DFT results

| Compound | System | Method | Remark | Result |
|---|---|---|---|---|
| underdense amorphous InGaZnO4 of density 5.53 g/cm³ | metal with a share of the trapped electrons at an O vacancy (charge 0) | r2SCAN | such values missed their lab check, which had only other elements; a learned potential made the glass; some sites may ionize in a larger cell; some sites include a lasting rearrangement of the glass | ¹¹⁵In C_Q magnitude (mean of the 3 sites with 5 O neighbors) 226 MHz |
| WCl5 on Si-CH3-terminated α-cristobalite SiO2(101) (4.9 Si-CH3 per nm²) | molecular adsorption, coverage 0.61 nm⁻² | r²SCAN+rVV10 | at best metastable, as a reacted form is lower in r2SCAN+rVV10 | deformation energy of the substrate 0.06 eV; adsorbate preparation energy 0.01 eV; interaction energy of the deformed adsorbate and surface -0.45 eV; non-local van der Waals contribution to the adsorption energy -0.36 eV; ΔZPE of adsorption 0.02 eV; highest normal-mode wavenumber of the adsorbate in the harmonic approximation 439 cm-1 |